Simulation summary

r²SCAN predicts that La3In2 (space group Immm) (-2.4% equibiaxial strain in (010)) (remark: without LO-TO splitting) has a highest Γ-point phonon frequency of 152 cm⁻¹.

r²SCAN predicts that NbRh (space group P4/mmm) (+1.6% biaxial strain in (100), no Poisson relaxation) (remark: without LO-TO splitting) has a highest Γ-point phonon frequency of 200 cm⁻¹.

r²SCAN gives Sn5S2Te3 (space group Cm) (+1% biaxial strain in the (001) plane) (remark: without LO-TO splitting) a highest Γ-point phonon frequency of 226 cm⁻¹.

r²SCAN predicts that TaMo4 (space group I4/m) (+3.6% biaxial strain in the (001) plane, other dimensions held) (remark: without LO-TO splitting) has a highest Γ-point phonon frequency of 229 cm⁻¹.

PET-MAD-S 1.6 (machine-learned potential) gives HfZrNi4B4 (space group Cmmm) (remark: without LO-TO splitting) a highest Γ-point phonon frequency of 545 cm⁻¹.

HSE predicts that LaNiO2 (space group P4/mmm) (-1% equibiaxial strain in (100)) (remark: doubtful; without LO-TO splitting) has a highest Γ-point phonon frequency of 585 cm⁻¹.

r²SCAN gives Heusler HfPd2Sn (-1.6% equibiaxial strain in (001)) (remark: without LO-TO splitting) a highest Γ-point phonon frequency of 148 cm⁻¹.

r²SCAN predicts that KAuS3 (space group C2/c) (remark: without LO-TO splitting) has a highest Γ-point phonon frequency of 429 cm⁻¹.